formula & symmetry & case & method & remark & result \\
\hline
Pb₂AlNbO₆ & #123 & (100) biaxial strain, ε = +1% & DFT-PBE & - & lattice constant c 7.970 angstrom; crystallographic density D_x 8.248 g/cc; nearest-neighbor distance averaged over all atoms 2.114 angstrom; min. Nb–1NN distance 1.978 angstrom; longest Nb–neighbour distance in the first coordination sphere 2.012 angstrom; strain perpendicular to the (100) plane -0.691 % \\
rock-salt BaS & #225 & uniaxial [110] strain of +2%, laterally clamped & DFT-PBEsol & - & nearest-neighbor distance averaged over all atoms 3.175 angstrom; min. S–1NN distance 3.175 angstrom; longest S–neighbour distance in the first coordination sphere 3.206 angstrom \\
Sn₃N₄ & #220 & - & DFT-r2SCAN & - & atomic volume 15 Å^3/atom \\
PdAu₃Sn₂ & #12 & (001) biaxial strain, ε = -0.75% & DFT-PBE & - & atomic volume 21 Å^3/atom \\
Pb₃HfZr₂O₉ & #123 & - & DFT-PBE & doubtful & hole eff. mass (directional harmonic avg.) 1.753 m₀ \\
HfZr₂Ta₃N₆ & #25 & (010) biaxial strain, ε = -0.5% & PET-MAD-S 1.6 (machine-learned potential) & - & energy relative to the unstrained structure 0.870 meV atom⁻¹; direction-averaged in-plane stress σ_ip (positive for tension) -2.514 GPa \\
Na₂BaMgP₂O₈ & #147 & (0001) biaxial strain, ε = -2.25% & DFT-PBE & - & minimum optical phonon frequency ω_min at the Γ point (imaginary modes negative) 91.71 cm-1; mean electronic dielectric constant ε_∞ 2.802; directionally averaged long-wavelength refractive index 1.674; signed birefringence (n_ε − n_ω) 0.000 \\
Be₁₅V₆Cu₈ & #225 & - & DFT-PBE & - & formation energy from the elements -0.1 eV atom⁻¹ \\